Calculated properties

the reaction CH3CHCHC(CH3)O* → CH3CCHC(CH3)O* + H* on Co/Si-terminated CoSi2(110)
functional: rev-vdW-DF2
remark: this method missed its lab check
activation energy (Ea) relative to the adsorbed reactant state: 0.92 eV
transition-state level on the energy profile, with the gas-phase reactant as zero: -1.24 eV

tetragonal rutile SnO2, substitutional Ni on the Sn site, charge -2, spin 1, about D2h symmetry, nucleus: Sn with 6 O at 2.01 to 2.10 Å, 3.14 Å from the atom with the most spin, mean of 2 alike
functional: DD-PBE0 on HSE06 geometries
local spin population from Voronoi analysis: 0.001 electrons

low-density a-InGaZnO4 (ρ = 4.75 g/cm³), O atom (bonded to 2 In and 2 Ga; to 2 In and 1 Ga without the defect; 3.20 Å from the defect) at two interstitial H from a split H2 (charge 0; as one H on metal and a hydroxyl; the metals nearest to either H are In at 1.7 Å, Zn at 2.4 Å, Zn at 2.4 Å, In at 2.8 Å and Zn at 3.4 Å)
functional: HSE06 on r2SCAN geometries
remark: such values missed their lab check; a learned potential made the glass; the structure isn't a minimum in HSE06
C_Q (e²qQ/h) of ¹⁷O: 3.03 MHz

the reaction NH2NH* → NHNH* + H* on Rh(100)
functional: optB88-vdW//rev-vdW-DF2
remark: not checked against measurements
ΔE_rxn (species adsorbed separately): -0.71 eV

amorphous InGaZnO_x (In/Ga/Zn molar ratio 1/2/1), Ga atom (bonded to 5 O; 2.77 Å from the defect) (the lower in shift of 2 such) at interstitial H (charge +1; as a hydroxyl; nearest metals Ga at 2.3 Å, In at 2.6 Å, Ga at 2.8 Å, Ga at 2.8 Å and Ga at 2.9 Å)
functional: r²SCAN
remark: not checked against measurements; a learned potential made the glass; without the cell's charged background, about 0.2 eV higher per unit of positive charge; with the core hole its sign may differ
Ga 1s binding energy shift without final-state effects, relative to the Ga average in the defect-free film: 0.35 eV
change in the atom's initial-state Ga 1s binding energy on introducing the defect: 0.14 eV

a-In-Ga-O (cation ratio In:Ga = 1:2), O atom (bonded to 3 In at 2.10 to 2.11 Å), defect-free, melt-quenched sample 6
functional: HSE06 on r2SCAN geometries
remark: such values missed their lab check; a learned potential made the glass
C_Q (e²qQ/h) of ¹⁷O: 3.22 MHz

the aqueous reaction H2O2 + GeF2(OH)(GeH3) → H2O + GeF2(OH)(OGeH3), undissociated molecules at 1 mol/L in pure water, no explicit solvent
functional: ωB97M-V/SMD//B3LYP-D4
remark: checked against only a few measurements
ΔG_rxn at 25 °C: -338.8 kJ/mol
change in electronic energy on reaction: -356.8 kJ/mol

C on Si's site with added H near the interface of nitrided SiO2 on the polar faces of 4H-SiC, interface 1 of nitrided SiO2 on Si-face 4H-SiC (0001), 5.8 Å into the 4H-SiC
functional: HISS
remark: one site in one model; not checked against measurements
ΔEr for passivation at EF = (Ec + Ev)/2 of 4H-SiC (atoms exchanged with H2 molecules, negative = exothermic): 0.05 eV

amorphous Ga-Zn oxide (Ga:Zn = 2:1), Ga atom (bonded to 4 O; 3.89 Å from the defect) at interstitial H (charge -1; as a hydroxyl; nearest metals Ga at 2.3 Å, Zn at 2.4 Å, Ga at 2.5 Å, Ga at 2.5 Å and Zn at 2.7 Å)
functional: HSE06 on r2SCAN geometries
remark: such values missed their lab check; a learned potential made the glass; metals trap two of the electrons; includes a lasting rearrangement of the glass
⁷¹Ga NMR quadrupolar coupling parameter C_Q: -21.7 MHz

orthorhombic TiSi2 [Fddd], unsupported 1.07-nm-thick nanosheet with (001) faces, made, 5-atomic-layer slab with an ordered overlayer of 5.1 Cl atoms per nm² adsorbed on its upper surface, axes chosen so that a < b < c
functional: PBEsol on rescaled r2SCAN geometries
remark: not checked against measurements
chlorine adsorption energy ΔE_ads per adatom (referenced to ½ Cl2, negative if favorable, without zero-point correction): -2.58 eV

chd adsorbed on Ru(0001) precovered with 11.8 H per nm², 1.02 nm² cell, chd: 1,3-cyclohexadiene
functional: RPBE//rev-vdW-DF2
remark: the same calculation in rev-vdW-DF2 missed its lab check on clean surfaces
adsorbate binding energy (negative = attractive): 0.07 eV
coverage-induced change in adsorption energy from the clean surface (positive if weaker): 0.79 eV

a-In-Zn-O (cation ratio In:Zn = 1:2), Zn atom (bonded to 5 O; to 4 O without the defect; 3.60 Å from the defect) at an O vacancy holding one H (charge +1; as H on metal; the missing O was bonded to 1 In and 3 Zn; nearest metals Zn at 1.9 Å, Zn at 1.9 Å, In at 2.4 Å, Zn at 2.8 Å and In at 3.0 Å)
functional: r²SCAN
remark: not checked against measurements; a learned potential made the glass; includes a lasting rearrangement of the glass; without the cell's charged background, about 0.2 eV higher per unit of positive charge; with the core hole its sign may differ
Zn 1s binding energy shift without final-state effects, relative to the Zn average in the defect-free film: -0.52 eV
change in the atom's initial-state Zn 1s binding energy on introducing the defect: -0.28 eV

fourth intermediate in the aqueous cleavage of the Zr-O bond of Zr(OH)3-OZr(OH)3 (a cluster model of ZrO2) by two HF, 3 further explicit waters, etchant at 1 mol/L, its parts already together, a path on which the metal first binds the new group; at this point: with the bond whole and a new group other than water on the metal
functional: ωB97M-V/SMD//B3LYP-D4
WBI of the Zr–O bond to the leaving group: 0.19
charge of the central Zr in Knizia's intrinsic atomic orbital scheme: 1.80 e
net atomic charge of the leaving O from IAO population analysis: -0.69 e

near-interface V_Ga at SiO2/GaN(1-100), depth 1.5 Å in GaN from interface 2, 4 N nearest neighbours
functional: HISS
remark: one site in one model; one charge is only metastable; the defect moves or rebonds away from this site; the same calculation in HSE06 missed its lab check
thermodynamic charge-state transition energy (+4/+3) from the valence band top of GaN: -0.08 eV

bixbyite In2O3, substitutional Rh on the In site, In site surrounded by 6 O atoms averaging 2.18 Å away, m_tot(q = +1) = 1 μB, m_tot(q = 0) = 0 μB
functional: HSE
remark: the host also self-traps holes; such energies were too low in their lab check
classical (Franck-Condon) emission energy for radiative hole capture at charge 0: 0.74 eV
vertical photoionization energy for hole emission from charge state +1: 2.09 eV

tetragonal Al3Ti [I4/mmm], isolated [110] wire in vacuum, 0.86 nm in diameter,, D0_22, 20-atom repeat unit (Al15Ti5), T = 300 K, axial transport
functional: RPBE on rescaled r2SCAN geometries
remark: not checked against measurements
G_ball (ΔEF = -0.2 eV): 3.03 G₀
G_ball (ΔEF = -0.1 eV): 3.67 G₀
G_ball (ΔEF = +0.1 eV): 3.30 G₀
G_ball (ΔEF = +0.2 eV): 3.03 G₀